PBEsol on HSE06 geometries predicts that an O vacancy with added 2 H (charge +2; 0.1 Å into the amorphous Al2O3 from the interface; nearest its centre are H at 0.6 Å, H at 1.4 Å and Al at 1.8 Å) in a stack of amorphous Al2O3 on amorphous InGa3Zn2O8 (remark: atoms' shifts narrowly missed their lab check; one small model of the interface; includes a wider rearrangement of the stack) has a defect-induced initial-state O 1s binding-energy shift for one atom 2.6 Å from the defect center (lower-valued of 2 site types at that distance) of 0.77 eV, an initial-state contribution to the defect-induced O 1s binding-energy shift ΔE_B of an individual atom 2.6 Å from the defect center (algebraically higher of 2 distinct shifts at that distance) of 0.97 eV, a defect-induced initial-state O 1s core-level shift for one atom 2.8 Å from the defect center of 0.66 eV, a defect-induced initial-state O 1s core-level shift for one atom 2.9 Å from the defect center of -0.05 eV, a defect-induced initial-state Al 2p core-level shift for one atom 3.1 Å from the defect center of 0.68 eV and a defect-induced initial-state O 1s core-level shift for one atom 3.2 Å from the defect center of 0.85 eV.
PBEsol on HSE06 geometries predicts that interstitial H (charge -1; 3.5 Å into the amorphous HfO2 from the interface; nearest its centre are H at 0.0 Å, Hf at 1.9 Å and Hf at 2.0 Å) in a stack of bilayer of a-HfO₂ on top of a-Al₂O₃ (remark: atoms' shifts narrowly missed their lab check; one small model of the interface; includes a wider rearrangement of the stack) has a defect-induced initial-state O 1s binding-energy shift for one atom 3.6 Å from the defect center (lower-valued of 2 site types at that distance) of -0.24 eV, an initial-state contribution to the defect-induced O 1s binding-energy shift ΔE_B of an individual atom 3.6 Å from the defect center (algebraically higher of 2 distinct shifts at that distance) of -0.18 eV, a defect-induced initial-state O 1s core-level shift for one atom 3.7 Å from the defect center of -0.35 eV and a defect-induced initial-state Hf 4f core-level shift for one atom 3.8 Å from the defect center of -0.18 eV.
PBEsol on HSE06 geometries predicts that a Ga dangling bond (backed by three N) with added OH (charge 0; 0.2 Å into the amorphous Al2SiO5 from the interface at the Ga face (0001) of GaN; nearest its centre are O at 0.6 Å, H at 1.0 Å and Ga at 1.4 Å) in a stack of Al₂SiO₅/GaN(0001) (remark: atoms' shifts narrowly missed their lab check; one small model of the interface) has an initial-state contribution to the defect-induced O 1s binding-energy shift ΔE_B of an individual atom 3.2 Å from the defect center (algebraically higher of 2 distinct shifts at that distance) of -0.04 eV, a defect-induced initial-state Ga 2p core-level shift for one atom 3.3 Å from the defect center of 0.06 eV, a defect-induced initial-state Al 2p core-level shift for one atom 3.4 Å from the defect center of 0.12 eV, a defect-induced initial-state Si 2p core-level shift for one atom 3.5 Å from the defect center of 0.05 eV, a defect-induced initial-state Al 2p core-level shift for one atom 4.2 Å from the defect center of 0.08 eV and a defect-induced initial-state Ga 2p core-level shift for one atom 4.3 Å from the defect center of 0.14 eV.
PBEsol on HSE06 geometries gives interstitial H (charge +1; 2.1 Å into the amorphous Al2O3 from the interface at the N face (000-1) of GaN; nearest its centre are H at 0.0 Å, O at 1.0 Å and O at 1.6 Å) in a stack of Al₂O₃/GaN(0001) (remark: atoms' shifts narrowly missed their lab check; one small model of the interface; the glass has partly ordered; includes a wider rearrangement of the stack) a defect-induced initial-state O 1s binding-energy shift for one atom 3.0 Å from the defect center (lower-valued of 2 site types at that distance) of 0.39 eV, an initial-state contribution to the defect-induced O 1s binding-energy shift ΔE_B of an individual atom 3.0 Å from the defect center (algebraically higher of 2 distinct shifts at that distance) of 0.48 eV, a defect-induced initial-state O 1s binding-energy shift for one atom 3.1 Å from the defect center (lower-valued of 2 site types at that distance) of 0.45 eV, an initial-state contribution to the defect-induced O 1s binding-energy shift ΔE_B of an individual atom 3.1 Å from the defect center (algebraically higher of 2 distinct shifts at that distance) of 0.57 eV, a defect-induced initial-state Al 2p core-level shift for one atom 3.1 Å from the defect center of 0.61 eV and a defect-induced initial-state O 1s core-level shift for one atom 3.2 Å from the defect center of 0.41 eV.
PBEsol on HSE06 geometries predicts that an O vacancy (charge 0; 1.2 Å into the amorphous Al2O3 from the interface; nearest its centre are Al at 1.6 Å, Al at 1.7 Å and Al at 1.7 Å) in a stack of amorphous Al2O3 on amorphous In3GaZn2O8 (remark: atoms' shifts narrowly missed their lab check; one small model of the interface) has a defect-induced initial-state O 1s core-level shift for one atom 2.8 Å from the defect center of 0.25 eV, a defect-induced ΔE_B(O 1s) (initial state, one atom 2.9 Å from the defect center, 3rd highest of 3 distinct values there) of 0.00 eV, an initial-state O 1s CLS due to the defect, average of 2 atoms at r = 2.9 Å from the defect center, the 2nd highest of 3 sets at that distance of 0.12 eV, a defect-induced O 1s BE shift without final-state effects (one atom 2.9 Å from the defect center, maximum signed value of the 3 site types there) of 0.21 eV, a defect-induced initial-state O 1s core-level shift for one atom 3.0 Å from the defect center of -0.07 eV and a defect-induced initial-state Ga 2p core-level shift for one atom 3.1 Å from the defect center of 0.11 eV.
PBEsol on HSE06 geometries gives a Si dangling bond (backed by three C) with added SH (charge +1; spin moment 1 μB; 0.7 Å into the amorphous SiO2 from the interface at the Si face (0001) of 4H-SiC; nearest its centre are S at 0.8 Å, H at 1.3 Å and Si at 1.7 Å) in a stack of SiO2 on the polar faces of 4H-SiC (remark: atoms' shifts narrowly missed their lab check; one small model of the interface) a defect-induced initial-state O 1s core-level shift for one atom 2.9 Å from the defect center of 0.62 eV, a defect-induced initial-state Si 2p core-level shift for one atom 2.9 Å from the defect center of 0.55 eV, a defect-induced initial-state Si 2p binding-energy shift for one atom 3.0 Å from the defect center (lower-valued of 2 site types at that distance) of 0.55 eV, an initial-state contribution to the defect-induced Si 2p binding-energy shift ΔE_B of an individual atom 3.0 Å from the defect center (algebraically higher of 2 distinct shifts at that distance) of 0.71 eV, a defect-induced initial-state C 1s core-level shift for one atom 3.2 Å from the defect center of 0.75 eV and a defect-induced initial-state O 1s core-level shift for one atom 3.2 Å from the defect center of 0.58 eV.
PBEsol on HSE06 geometries predicts that an O vacancy with added H (charge +3; 0.9 Å into the amorphous HfO2 from the interface; nearest its centre are H at 0.0 Å, O at 1.0 Å and Hf at 2.8 Å) in a stack of amorphous HfO2 on amorphous SiO2 (remark: atoms' shifts narrowly missed their lab check; one small model of the interface; includes a wider rearrangement of the stack; atoms move off their sites; the passivant doesn't stay bonded at the defect) has a defect-induced initial-state O 1s core-level shift for one atom 1.0 Å from the defect center of 0.95 eV, a defect-induced initial-state Hf 4f core-level shift for one atom 2.8 Å from the defect center of 0.83 eV, a defect-induced initial-state Hf 4f core-level shift for one atom 2.9 Å from the defect center of 0.59 eV, a defect-induced initial-state O 1s core-level shift for one atom 2.9 Å from the defect center of 0.67 eV, a defect-induced initial-state O 1s binding-energy shift for one atom 3.0 Å from the defect center (lower-valued of 2 site types at that distance) of 0.38 eV and an initial-state contribution to the defect-induced O 1s binding-energy shift ΔE_B of an individual atom 3.0 Å from the defect center (algebraically higher of 2 distinct shifts at that distance) of 0.66 eV.
PBEsol on HSE06 geometries gives interstitial O (charge +2; 6.2 Å into the amorphous InGaZnO4 from the interface; nearest its centre are O at 0.0 Å, O at 1.4 Å and Zn at 2.0 Å) in a stack of amorphous SiO2 on amorphous InGaZnO4 (remark: atoms' shifts narrowly missed their lab check; one small model of the interface; includes a wider rearrangement of the stack; an unsure alignment; atoms move off their sites) a defect-induced O 1s BE shift without final-state effects (one atom 3.2 Å from the defect center, maximum signed value of the 3 site types there) of 0.43 eV, a defect-induced initial-state In 3d core-level shift for one atom 3.4 Å from the defect center of 0.20 eV, a defect-induced initial-state Zn 2p core-level shift for one atom 3.4 Å from the defect center of 0.45 eV and a defect-induced initial-state O 1s core-level shift for one atom 3.5 Å from the defect center of 0.24 eV.